Calculated properties

r²SCAN predicts that an interstitial He atom (He<sub>i</sub>) in Zr<sub>3</sub>C<sub>2</sub>Bi<sub>2</sub> (space group No. 166) (remark: in a cell of 21 atoms) has a He–host binding energy for a single guest atom of -0.19 eV and a relaxation volume of one He interstitial of 131.9 Å³.

r²SCAN gives Cr<sub>3</sub>Ir<sub>2</sub>Au<sub>2</sub> (space group No. 139) a heat of formation of -0.2 eV/atom.